With r2SCAN, we obtain for triclinic Ca(AsF6)F (space group P-1) a dimensionless Fröhlich coupling strength for electrons of 5.48, a binding energy of the electron polaron of 280 meV, a m*_pol (electron) of 5.3 m_e, a hole–LO-phonon Fröhlich coupling αh of 37.4 and a mean polar LO phonon energy of 47 meV.
With r2SCAN, we obtain for monoclinic GaAl2P3 (space group Cc) an ε_inf of 7.97, an ε0 − ε∞ of 2.15, a refractive index n of 2.82, an optical birefringence of 0.002, a reflectivity below the band gap of 0.227 and an αel of 20.5 Å³ per formula unit.
With r2SCAN, we obtain for ScFe4Al8 (space group I4/mmm) an average on-site force constant of Sc of 101 N/m, an average on-site force constant of Fe of 182 N/m and an average on-site force constant of Al of 137 N/m.
With r²SCAN+U and HSE06, we obtain for orthorhombic Ca2AlCrO5 (space group Ima2) a highest LO frequency of the IR-active modes of 902 cm^-1.